DFT results

Cs2MgSe2 [Ibam] was studied in r2SCAN+rVV10, where its calculated band gap equals 2.89 eV.

Within HSE06+D3, monoclinic CuBSe2 [P21/c, No. 14] is found to have a calculated band gap of 1.25 eV.